Simulation summary

HSE06@PBE gives 3C-SiC (space group F-43m) (strained +4.5% in shear between [001] and [110]) a calculated bandgap energy of 2.03 eV. When unstrained SiC (3C, F-43m) is measured, the band gap is 2.2 eV (298 K).